First-principles data

Task: estimate the DFT (LDA) result for an orthorhombic CuMg2Y2(110) slab [Ibam] (slab thickness = 11.5 Å).
Answer: work function 3.49 eV